DFT results

Q: What does a learned potential, harmonic, on a structure that the potential relaxed and DFT didn't give for Pb2AlCl7 [No. 31]?
A: The lowest zone-center optical phonon frequency (MLIP, imaginary shown as negative) is 23 1/cm, the highest zone-centre mode wavenumber from an ML force field neglecting LO/TO splitting is 525 1/cm, the lowest vibrational wavenumber among modes that double the unit cell (machine-learned force field, negative when imaginary) is 16 1/cm, the most negative phonon frequency (MLIP, 0 if no imaginary modes) is 0 1/cm, the phonon ω_max (MLIP) is 528 1/cm and the average vibrational frequency calculated with a machine-learned force field is 158 1/cm.